Calculated properties

| Formula | Space group | Case | Method | Result |
|---|---|---|---|---|
| ZnMgTe2 | P-4m2 | (100) in-plane biaxial strain of +1.5%, no out-of-plane cell relaxation | AM05 | E_strain 4.204 meV atom⁻¹; ⟨σ∥⟩ (tension positive) 1.327 GPa |
| Ga2S2Te | Cc | +3% uniaxial strain along [100], other dimensions held | PET-MAD-S 1.6 (machine-learned potential) | E_strain 4.227 meV atom⁻¹; σ (uniaxial, tension positive) 1.612 GPa |
| Ca3SiO | Imma | under biaxial strain of -2% in the (001) plane | PET-MAD-S 1.6 (machine-learned potential) | E_strain 7.878 meV atom⁻¹; ⟨σ∥⟩ (tension positive) -3.150 GPa |
| cubic aluminum phosphide | - | uniaxial [110] strain of +1% | PBEsol+D3 | E_strain 0.734 meV atom⁻¹; σ (uniaxial, tension positive) 1.193 GPa |
| Pt2Sn2S7Te | Cm | applied [001]–[010] shear of +3.6% | PET-MAD-S 1.6 (machine-learned potential) | E_strain 1.974 meV atom⁻¹; shearing stress 0.749 GPa |
| Bi3Sr6IBr2 | C2/m | under biaxial strain of +3% in the (001) plane | MACE-MPA-0 (machine-learned potential) | E_strain 9.414 meV atom⁻¹; ⟨σ∥⟩ (tension positive) 1.209 GPa |
| Li2TiN2 | P-3m1 | -1.2% uniaxial strain along [1-100] | PBEsol | E_strain 1.491 meV atom⁻¹; σ (uniaxial, tension positive) -4.354 GPa |
| NaZnSeH | R-3m | +0.75% biaxial strain in the (11-20) plane | r2SCAN+SOC | E_strain 0.436 meV atom⁻¹; ⟨σ∥⟩ (tension positive) 0.505 GPa |
| ZnCd3Se3Te | Cm | uniaxial [100] strain of +0.75% | PBEsol | E_strain 0.236 meV atom⁻¹; σ (uniaxial, tension positive) 0.361 GPa |
| Ga2Zn2O5 | R3m | under biaxial strain of +1.5% in the (10-10) plane | MACE-MPA-0 (machine-learned potential) | E_strain 3.041 meV atom⁻¹; ⟨σ∥⟩ (tension positive) 2.822 GPa |
| half-Heusler IrTaGe | - | under biaxial strain of +2% in the (110) plane | r2SCAN | E_strain 15.07 meV atom⁻¹; ⟨σ∥⟩ (tension positive) 6.543 GPa |
| InGa4P3As2 | R3m | +1% uniaxial strain along [11-20] | GFN1-xTB (tight binding) | E_strain 0.627 meV atom⁻¹; σ (uniaxial, tension positive) 0.859 GPa |
| AlAgSiS4 | I-4 | under biaxial strain of -0.5% in the (001) plane | r2SCAN | E_strain 0.128 meV atom⁻¹; ⟨σ∥⟩ (tension positive) -0.198 GPa |
| TiAg3F7 | R3m | uniaxial [11-20] strain of +2% | PBEsol | E_strain 0.525 meV atom⁻¹; σ (uniaxial, tension positive) 0.642 GPa |
| NbTaIn2O8 | P2 | under biaxial strain of -1.5% in the (010) plane | PET-OMAD-S (machine-learned potential) | E_strain 4.519 meV atom⁻¹; ⟨σ∥⟩ (tension positive) -4.003 GPa |
| scheelite-type calcium molybdate | I41/a | +2% [001] uniaxial strain, lateral dimensions fixed | PBEsol | E_strain 1.910 meV atom⁻¹; σ (uniaxial, tension positive) 2.333 GPa |
| AlB2N3 | Cm | -3% [100] uniaxial strain, lateral dimensions fixed | rev-vdW-DF2 | E_strain 6.430 meV atom⁻¹; σ (uniaxial, tension positive) -7.861 GPa |
| MoLuO4Cl | P-1 | (001) in-plane biaxial strain of +2%, no out-of-plane cell relaxation | optPBE-vdW | E_strain 6.886 meV atom⁻¹; ⟨σ∥⟩ (tension positive) 3.392 GPa |
| 4H-silicon carbide | P63mc | under biaxial strain of -0.5% in the (11-20) plane | PET-OMAD-S (machine-learned potential) | E_strain 0.865 meV atom⁻¹; ⟨σ∥⟩ (tension positive) -2.687 GPa |
| CrB-type YGe | - | uniaxial [100] strain of -3.6% | PET-OMat-S (machine-learned potential) | E_strain 9.576 meV atom⁻¹; σ (uniaxial, tension positive) -3.542 GPa |
| Lu2MgGeO6 | R3 | (0001) in-plane biaxial strain of +2.4%, no out-of-plane cell relaxation | r2SCAN+SOC | E_strain 17.38 meV atom⁻¹; ⟨σ∥⟩ (tension positive) 9.953 GPa |
| Ti2Ni | I4/mmm | +2.4% biaxial strain in the (001) plane, other dimensions held | EAM (force field) | E_strain 12.53 meV atom⁻¹; ⟨σ∥⟩ (tension positive) 5.173 GPa |
| chalcopyrite zinc germanium arsenide | - | under biaxial strain of +2.4% in the (001) plane | PET-OMAD-S (machine-learned potential) | E_strain 7.925 meV atom⁻¹; ⟨σ∥⟩ (tension positive) 2.224 GPa |
| Bi2SiO5 | Cmc21 | -3% uniaxial strain along [100], other dimensions held | PBEsol | E_strain 5.139 meV atom⁻¹; σ (uniaxial, tension positive) -4.041 GPa |
| 2H-chromium disulfide | - | applied [11-20]–[0001] shear of +5.4% | LDA | E_strain 0.704 meV atom⁻¹; shearing stress 0.177 GPa |
| beryllium peroxide (BeO2) | Pa-3 | under biaxial strain of -1% in the (001) plane | PET-OMAD-S (machine-learned potential) | E_strain 1.514 meV atom⁻¹; ⟨σ∥⟩ (tension positive) -3.859 GPa |
| dicalcium germanide (Ca2Ge) | Fm-3m | (001) in-plane biaxial strain of +1.5%, no out-of-plane cell relaxation | PBEsol | E_strain 3.973 meV atom⁻¹; ⟨σ∥⟩ (tension positive) 1.388 GPa |
| ZrSe2Br2 | C2/m | -2.4% biaxial strain in the (001) plane | MACE-MPA-0+D3(BJ) (machine-learned potential) | E_strain 8.422 meV atom⁻¹; ⟨σ∥⟩ (tension positive) -2.113 GPa |
| TiIrCoGe | I-4m2 | +1% uniaxial strain along [001] | SG4 | E_strain 0.943 meV atom⁻¹; σ (uniaxial, tension positive) 2.499 GPa |
| hexagonal close-packed titanium | - | uniaxial [0001] strain of +1% | GFN1-xTB (tight binding) | E_strain 1.330 meV atom⁻¹; σ (uniaxial, tension positive) 1.656 GPa |
| cesium hexafluoroaurate (CsAuF6) | R-3m | (0001) in-plane biaxial strain of +1%, no out-of-plane cell relaxation | r2SCAN+SOC | E_strain 0.455 meV atom⁻¹; ⟨σ∥⟩ (tension positive) 0.375 GPa |
| SnZnCdSe4 | I-4 | (001) in-plane biaxial strain of +2%, no out-of-plane cell relaxation | mBEEF | E_strain 5.104 meV atom⁻¹; ⟨σ∥⟩ (tension positive) 1.463 GPa |